First-principles data

gaseous TaS2, name: tantalum disulfide
functional: ωB97X-D3(BJ)
vibrational zero-point energy: 0.081 eV

gaseous V(OMe)2, name: dimethoxovanadium
functional: ωB97X-D3(BJ)
vibrational zero-point energy: 2.267 eV

gaseous MoCl4, name: molybdenum tetrachloride
functional: ωB97X-D3(BJ)
vibrational zero-point energy: 0.140 eV
lowest harmonic vibrational wavenumber: 95 cm-1
highest harmonic frequency: 452 cm-1

gaseous MgCl(OH), name: chloro(hydroxo)magnesium
functional: ωB97X-D3(BJ)
vibrational zero-point energy: 0.362 eV
lowest harmonic vibrational wavenumber: 80 cm-1
highest harmonic frequency: 4088 cm-1

gaseous OsBr2⁺, sextet, cation of: osmium dibromide
functional: ωB97X-D3(BJ)
vibrational zero-point energy: 0.042 eV

gaseous BiO⁻, triplet, anion of: bismuth monoxide
functional: ωB97X-D3(BJ)
vibrational zero-point energy: 0.044 eV
ωe: 706 cm-1

gaseous SiH2(OSiMe3), name: dihydrido(trimethylsiloxo)silicon
functional: ωB97X-D3(BJ)
vibrational zero-point energy: 3.593 eV

gaseous PF4, name: phosphorus tetrafluoride
functional: ωB97X-D3(BJ)
vibrational zero-point energy: 0.324 eV
lowest harmonic vibrational wavenumber: 237 cm-1
highest harmonic frequency: 950 cm-1

gaseous GaMe2(NC4H8), name: dimethyl(pyrrolidino)gallium
functional: ωB97X-D3(BJ)
vibrational zero-point energy: 5.220 eV

gaseous Mo(allyl)3⁻, singlet, anion of: tris(allyl)molybdenum
functional: ωB97X-D3(BJ)
vibrational zero-point energy: 5.713 eV

gaseous CCl2I⁺, singlet, cation of: dichloroiodomethyl radical
functional: ωB97X-D3(BJ)
vibrational zero-point energy: 0.211 eV

gaseous AlH2Ph⁺, doublet, cation of: dihydrido(phenyl)aluminium
functional: ωB97X-D3(BJ)
vibrational zero-point energy: 2.783 eV

gaseous SiMe3(NiPr2)⁺, doublet, cation of: (diisopropylamino)trimethylsilane
functional: ωB97X-D3(BJ)
vibrational zero-point energy: 8.416 eV

gaseous SiCl3(OSiMe3)⁻, doublet, anion of: trichloro(trimethylsiloxy)silane
functional: ωB97X-D3(BJ)
vibrational zero-point energy: 3.285 eV

gaseous Si(NMe2)2(NEtMe)⁺, singlet, cation of: bis(dimethylamido)(ethylmethylamido)silicon
functional: ωB97X-D3(BJ)
vibrational zero-point energy: 7.689 eV

gaseous HfH2F2, name: difluorodihydridohafnium
functional: ωB97X-D3(BJ)
vibrational zero-point energy: 0.436 eV
lowest harmonic vibrational wavenumber: 158 cm-1
highest harmonic frequency: 1784 cm-1

gaseous Te(vinyl)Cl⁻, doublet, anion of: chloro(vinyl)tellurium
functional: ωB97X-D3(BJ)
vibrational zero-point energy: 1.147 eV
lowest harmonic vibrational wavenumber: 49 cm-1
highest harmonic frequency: 3208 cm-1

gaseous WHCl4⁻, triplet, anion of: tetrachlorohydridotungsten
functional: ωB97X-D3(BJ)
vibrational zero-point energy: 0.305 eV
lowest harmonic vibrational wavenumber: 52 cm-1
highest harmonic frequency: 2114 cm-1

gaseous IrCl4⁻, triplet, anion of: iridium tetrachloride
functional: ωB97X-D3(BJ)
vibrational zero-point energy: 0.130 eV
lowest harmonic vibrational wavenumber: 26 cm-1
highest harmonic frequency: 371 cm-1

gaseous GeF3I, name: trifluoroiodogermane
functional: ωB97X-D3(BJ)
vibrational zero-point energy: 0.222 eV
lowest harmonic vibrational wavenumber: 140 cm-1
highest harmonic frequency: 767 cm-1

gaseous ReO2Cl2, name: dichlorodioxorhenium
functional: ωB97X-D3(BJ)
vibrational zero-point energy: 0.249 eV
lowest harmonic vibrational wavenumber: 129 cm-1
highest harmonic frequency: 1096 cm-1

gaseous SeHBr⁻, doublet, anion of: bromohydridoselenium
functional: ωB97X-D3(BJ)
vibrational zero-point energy: 0.187 eV

gaseous GeCl2Br⁻, singlet, anion of: bromodichlorogermyl radical
functional: ωB97X-D3(BJ)
vibrational zero-point energy: 0.077 eV

gaseous ZrF2(NMe2)⁻, singlet, anion of: (dimethylamido)difluorozirconium
functional: ωB97X-D3(BJ)
vibrational zero-point energy: 2.294 eV